Formula & Symmetry & Case & Method & Remark & Result \\
\hline
Pt4Ni5(100) surface & I4/mmm & 7.8 Å film & r²SCAN & - & magnetic moment 0.66 μB/atom \\
Rb2ZrBr5Cl & I4mm & - & HSE & - & calculated band gap 3.95 eV \\
Cu2GaAlTe4 & I-42m & neutral Te vacancy (V_Te), 32-atom cell, from the pure elements & MACE-MPA-0 (machine-learned potential) & - & formation energy 2.61 eV \\
Ta3VSe10 & Pm & - & r2SCAN+rVV10 & doubtful: it includes the strain energy of another functional's geometry & formation energy -0.50 eV/atom \\
Hf6Ta2C5N3 & Pm & neutral N vacancy (site 2 of 3), 32-atom cell & r²SCAN & - & mean outward shift of the defect site's first shell of neighbours 0.013 Å; largest shift of a host atom 0.035 Å \\
In4PAsSb2 & Amm2 & - & PET-OMAD-S (machine-learned potential) & - & bulk modulus 48 GPa \\
K2Na2SeTe & P4mm & Rb-for-Na substitution (Rb_Na), 1 in 8 & DFT-LDA & doubtful: it includes the strain energy of another functional's geometry & substitution energy 0.67 eV \\
Cd3Zn2Te5 & Cm & Ga-for-Cd substitution (Ga_Cd) (site 3 of 3), 1 in 9 & GGA-PBEsol & doubtful & net spin moment of the cell 0.241 μB; largest spin moment on one atom 0.052 μB \\
ScHf2N3 & P-3m1 & vanadium-for-Hf substitution, 1 in 8 & r²SCAN & - & lattice constant a 3.179 Å; lattice constant c 7.790 Å; mean distance from the doped site to its 6 nearest neighbours 2.249 Å; change in volume per atom -1.252 % \\
RhTaO4 & P2/c & - & MACE-MPA-0 (machine-learned potential) & - & bulk modulus 191 GPa \\
SrCuO2 & Cmcm & Mo substituting for Cu, 1 in 8 & r²SCAN & - & lattice constant a 3.622 Å; lattice constant b 16.21 Å; lattice constant c 4.007 Å; mean distance from the doped site to its 4 nearest neighbours 1.879 Å; change in volume per atom 3.151 % \\
Al3PAs2 & Imm2 & - & TPSS & doubtful & electron effective mass 0.31 m_e \\